First-principles data

With vdW-DF3-opt2, we obtain for Mg₅PbSSe₅ (R3, rhombohedral) an electron band mass of 0.29 m₀. With DFT (LDA), we obtain for PtN2 (Pa-3) (+1.6% biaxial strain in the (001) plane, other dimensions held) (remark: doubtful) an electron band mass of 0.75 m₀. Calculations on Cu2CdO4 (I41/a) with DFT (PBEsol) (remark: doubtful: the gap is so narrow that the bands may be inverted) yield an electron band mass of 1.30 m₀. With rVV10, we obtain for C₄H₃Cl₂NS (P2₁/c, monoclinic) (at 1.5 GPa) an electron band mass of 1.47 m₀. With rVV10, we obtain for CH₇N₇O₄ (Pc, monoclinic) (+1.2% biaxial strain in the (001) plane) (remark: doubtful) an electron band mass of 6.69 m₀. Calculations on Cs₆OSe₂ (P3̄m1, trigonal) with DFT (r2SCAN) yield an electron band mass of 0.38 m₀. With mTASK, we obtain for vacancy-ordered double perovskite Rb₂SeBr₆ (Fm3̄m, cubic) an electron band mass of 0.63 m₀. Calculations on Ca₂PbO₃ (P3̄m1, trigonal) with v2-sregTM (remark: doubtful) yield an electron band mass of 1.03 m₀. With DFT (r2SCAN), we obtain for Cd₂PtO₄ (Cmmm, orthorhombic) an electron band mass of 0.29 m₀. With DFT (r2SCAN), we obtain for KInP₂S₇ (C2, monoclinic) (at 1 GPa) an electron band mass of 1.48 m₀. With DFT (LDA), we obtain for C₉Fe₃O₉Te₂ (P1̄, triclinic) an electron band mass of 4.52 m₀. With r²SCAN+rVV10, we obtain for SnClI (Pnma, orthorhombic) an electron band mass of 0.48 m₀. With DFT (LDA), we obtain for Y₂SSe₂ (R3m, rhombohedral) an electron band mass of 0.59 m₀. With DFT (LDA), we obtain for LiH₃O₂ (C2/m, monoclinic) (+1.5% biaxial strain in the (001) plane, other dimensions held) an electron band mass of 0.53 m₀. Calculations on C₂H₆N₄Se₂ (P2₁/c, monoclinic) (+1.5% biaxial strain in the (001) plane) with rVV10 yield an electron band mass of 2.71 m₀. With rVV10, we obtain for CO₂ (carbon dioxide) (Pbcn, orthorhombic) (at 6 GPa) an electron band mass of 0.87 m₀. With r²SCAN+D3(BJ), we obtain for C₁₁H₁₅CuCl₂N₂O₂ (P1, triclinic) (at 4 GPa) (remark: doubtful) an electron band mass of 3.52 m₀. Calculations on Cu3NbS3Se (R3m) with DFT (r2SCAN) yield an electron band mass of 1.17 m₀. Calculations on Na₃SeO₄F (I4/mcm, tetragonal) with DFT (r2SCAN) yield an electron band mass of 0.62 m₀. Calculations on Li₂MoO₄ (lithium orthomolybdate) (Fd3̄m, cubic) with DFT (r2SCAN) yield an electron band mass of 2.34 m₀. With WC, we obtain for Ge₂OF₂ (P4₂/nmc, tetragonal) an electron band mass of 1.15 m₀. With DFT (PBEsol), we obtain for Sc₄AsP₃S₈Se₈ (C2, monoclinic) an electron band mass of 0.97 m₀. With DFT (LDA), we obtain for C5H6N2S5 (P-1) an electron band mass of 1.30 m₀. With DFT (r2SCAN), we obtain for Na₄AlGa₃O₈ (P1, triclinic) (on the lattice of Cu4AlGa3O8) an electron band mass of 0.40 m₀. With DFT (PBEsol), we obtain for Rb₂MnF₄ (dirubidium manganese tetrafluoride) (Fmmm, orthorhombic) an electron band mass of 0.48 m₀. With DFT (PBEsol), we obtain for Sc₂NbVO₈ (Amm2, orthorhombic) an electron band mass of 1.35 m₀. With DFT (r2SCAN), we obtain for Cs₂MnF₆ (caesium hexafluoromanganate(IV)) (P3̄m1, trigonal) (+2% biaxial strain in the (0001) plane, other dimensions held) an electron band mass of 5.27 m₀. Calculations on BaMoO₄ (barium molybdate(VI)) (I4₁/a, tetragonal) (at 16 GPa) with DFT (LDA) yield an electron band mass of 1.98 m₀. Calculations on Hf₃SnS₅Se₃ (P3m1, trigonal) with r²SCAN+D3(BJ) yield an electron band mass of 0.53 m₀. With HSE06+D3, we obtain for C₂₀H₂₈Se₄ (P1̄, triclinic) an electron band mass of 1.30 m₀. With DFT (LDA), we obtain for C₁₀H₁₀Br₂N₂Pd (C2/m, monoclinic) (-3% biaxial strain in the (100) plane) (remark: doubtful) an electron band mass of 1.93 m₀. With LAK, we obtain for Ba₄SiGe₃N₈ (P4̄, tetragonal) an electron band mass of 1.06 m₀.